Computed values

crystal, case, theory, remark, result
"substitutional Si_(1−x)Be_x (Fd-3m, x = 3.12%, [Be] = 1.5×10²¹ cm⁻³)", "non-SOC calculation, ordered array of neutral impurities, host at its undoped r2SCAN lattice constants", r²SCAN, the same calculation in HSE06 missed its lab check, optical (conductivity) effective mass of holes 0.440 m₀; bare plasma energy 3.12 eV
gaseous MnBr3, name: manganese tribromide, G0W0@ωB97X-D3(BJ)//ωB97X-D3(BJ), not checked against measurements, "binding energy of occupied level 7 counted down from the HOMO, degenerate levels counted once 11.5 eV; binding energy of occupied level 8 counted down from the HOMO, degenerate levels counted once 11.6 eV; binding energy of occupied level 9 counted down from the HOMO, degenerate levels counted once 11.9 eV; binding energy of occupied level 10 counted down from the HOMO, degenerate levels counted once 12.1 eV; binding energy of occupied level 11 counted down from the HOMO, degenerate levels counted once 12.5 eV; binding energy of occupied level 12 counted down from the HOMO, degenerate levels counted once 12.5 eV"